Computed values

With r2SCAN with spin-orbit coupling, we obtain for hexagonal Cs2PoO3 in P63 a VB-edge spin splitting Δ_v from r2SCAN of 17 meV, a spin splitting at the bottom of the conduction band with the r2SCAN meta-GGA of 55 meV and a valley splitting Δ_v of the valence band edge at the r²SCAN level of 17 meV.

With r2SCAN with spin-orbit coupling, we obtain for CsBiF4 in Cmc21 a VB-edge spin splitting Δ_v from r2SCAN of 3 meV, a valence-band-edge Rashba constant calculated with r²SCAN of 0.12 eV Å, a fraction of the valence-band-edge spin texture along a single axis (r2SCAN) of 100 %, an overall weight of one spin axis in the VB-edge spin texture with the r2SCAN meta-GGA of 100 % and a spin splitting at the bottom of the conduction band with the r2SCAN meta-GGA of 104 meV.

With r2SCAN with spin-orbit coupling, we obtain for orthorhombic BaCaCdBiAs in Cmc21 a VB-edge spin splitting Δ_v from r2SCAN of 73 meV, a valence-band-edge Rashba constant calculated with r²SCAN of 2.12 eV Å, a fraction of the valence-band-edge spin texture along a single axis (r2SCAN) of 96 %, an overall weight of one spin axis in the VB-edge spin texture with the r2SCAN meta-GGA of 90 % and a spin splitting at the bottom of the conduction band with the r2SCAN meta-GGA of 137 meV.

Calculations on K3TlCl4 in Pm-3m with r2SCAN with spin-orbit coupling yield a VB-edge spin splitting Δ_v from r2SCAN of 0.000 meV, a valence-band-edge Rashba constant calculated with r²SCAN of 0.00 eV Å, a r2SCAN split-off energy at the conduction band minimum of 1.12 eV, a spin splitting at the bottom of the conduction band with the r2SCAN meta-GGA of 0.000 meV and a CBM Rashba splitting parameter calculated with r²SCAN of 0.00 eV Å.